- Ag₂SnTe₃ (space group Cmc2₁): r2SCAN+D3(BJ) (remark: doubtful: the gap is so narrow that the bands may be inverted) mh* (harmonic average over directions) 0.932 m_0
- NaSe2 (space group I-42d), Te substituting for Se (4-fold site), 1 in 32: DFT (LDA) (remark: doubtful: it includes the strain energy of another functional's geometry) substitutional energy 0.26 eV
- YNiAu (space group P21/c), (001) surface, 6.8 Å film: DFT-HSE06 (remark: doubtful: it includes the strain energy of another functional's geometry) E_surf 1.40 J/m2
- Y₃Cu₈Ga (space group Cm), Sc on the Y site (Sc(Y)) (next to 12 Cu, 1 Ga and 3 Y), 1 in 9: BEEF-vdW DOS within ~0.4 eV of EF 0.565 states/eV per atom
- PbF₃, (001) slab, about 9 Å thick, with Cl for the outermost F: HISS conduction band minimum below the vacuum level 5.09 eV
- MgHfZrPd (space group P4mm), (110) surface, 9.2 Å film: HISS (remark: doubtful: it includes the strain energy of another functional's geometry) E_surf 1.70 J/m2
- SrAgZn₂In (space group C2), Pd on the Ag site (Pd(Ag)), 1 in 5: DFT-HSE06 DOS within ~0.4 eV of EF 0.450 states/eV per atom
- Rb (space group I4/mmm), (001) surface, 5.3 Å film: DFT-HSE06 WF 1.93 eV; vs experiment: Rb (bcc, Im-3m): work function = 2.09 eV
- Sr₄CuAg₃Zn₂ (space group Cm): DFT-PBEsol ρ_calc 5.656 g/cc, average distance from each atom to its closest neighbor 2.837 Å, unit-cell parameter a 7.488 Å, unit cell dimension b 9.555 Å, c-axis lattice parameter 7.464 Å, lattice angle β of the conventional cell 107.2 °
- Sr3Ag8In3 (space group C2/m), neutral In vacancy (next to 4 Ag and 4 In), 28-atom cell: r2SCAN+SOC DOS within ~0.4 eV of EF 0.429 states/eV per atom
- Zr₃Ag₃S₈ (space group R3̄m): HSE12s DOS within ~0.4 eV of EF 0.253 states/eV per atom
- Ag₄Zn₅ (space group I4/mmm), Ni on the Zn site (Ni(Zn)) (next to 4 Ag and 8 Zn), 1 in 15: PET-OMat-S (machine-learned potential) substitutional energy -0.03 eV